When Rh(Co) (next to 6 Co, 3 Cu and 3 Ni) in Co-Ni-Cu compound Co₄NiCu (space group R3) (1 in 16) is calculated with DFT-r2SCAN, the cell length a is 4.309 Å, the c lattice constant is 12.30 Å, the average nearest-neighbor distance at the 12-coordinate dopant site is 2.530 Å and the relative change in volume per atom is 1.571 %.